Calculations on Ge-site In (In_Ge) (site 3 of 4) in Ge₂N₄Si (Pm) (on 1 of 12 sublattice sites) with PBE (remark: doubtful: the moment doesn't fit the electron count, so bands are partly filled on this k-mesh) yield a cell spin magnetic moment of 0.714 μB and a maximum local spin moment of 0.149 μB.
Calculations on Al-site Pb (Pb_Al) (site 2 of 3) in ordered Al₁.₅Ga₀.₅O₃ (R3) (on 1 of 12 sublattice sites) with RPBE+D3 yield a cell spin magnetic moment of 0.990 μB and a maximum local spin moment of 0.242 μB.
Calculations on S-site P (P_S) (3-fold site) in B₂MgS₆Sr₂ (C2/m) (on 1 of 18 sublattice sites) with r²SCAN+D3(BJ)-ATM yield a cell spin magnetic moment of 1 μB and a maximum local spin moment of 0.185 μB.
Calculations on Al-site Zn (Zn_Al) (6-fold site) in Al₂MgO₄ (Imma) (on 1 of 8 sublattice sites) with r2SCAN yield a cell spin magnetic moment of 1 μB and a maximum local spin moment of 0.150 μB.
With AM05, we obtain for a neutral Se monovacancy (V_Se) in a sheet of HfSSe (supercell of 36 atoms) (remark: doubtful) a cell spin magnetic moment of 0.322 μB and a maximum local spin moment of 0.032 μB.
Calculations on Zn substituting for Ag in Ag2ClBr (R-3m) (under -1.5% of biaxial strain in the (0001) plane ({111} on the underlying cubic axes), 25% Zn) with LDA (remark: doubtful: it relaxed to a cell whose proportions differ from the given one's by over 8%) yield a cell spin magnetic moment of 0.000 μB and a maximum local spin moment of 0.000 μB.
Calculations on Se-site Bi (Bi_Se) (site 6 of 6) in HfSe₆SnZr (P3m1) (on 1 of 24 sublattice sites) with PBE (remark: doubtful: the moment doesn't fit the electron count, so bands are partly filled on this k-mesh) yield a cell spin magnetic moment of 0.657 μB and a maximum local spin moment of 0.327 μB.
Calculations on a neutral O vacancy in SmOCl (P4/nmm) (24-atom cell) with PBEsol yield a cell spin magnetic moment of 42 μB and a maximum local spin moment of 5.080 μB.
Calculations on Y-site Zr (Zr_Y) (4-fold site) in LaLuO₆Y₂ (P3m1) (on 1 of 6 sublattice sites) with PBE (remark: doubtful) yield a cell spin magnetic moment of 0.999 μB.
With LDA, we obtain for N substituting for O (site 1 of 2) in TiO2 (Imma) (under +3% of biaxial strain in the (100) plane, 2.78% N) a cell spin magnetic moment of 1 μB and a maximum local spin moment of 0.753 μB.
With PBE, we obtain for In-site Pb (Pb_In) (site 1 of 2) in Ga₂InN₃ (P3m1) (on 1 of 6 sublattice sites) (remark: doubtful) a cell spin magnetic moment of 0.121 μB and a maximum local spin moment of 0.018 μB.
With PBE, we obtain for P-site S (S_P) in B₂NP (P-4m2) (12.5% S substitution) (remark: doubtful) a cell spin magnetic moment of 0.153 μB and a maximum local spin moment of 0.003 μB.